Computed values

compound  space group  system  functional  computed lowest direct band-gap energy E_dir [eV]
Mg2Zn4SeTe5  P3m1  on the lattice of Cd2Zn4SeTe5  r2SCAN meta-GGA  1.203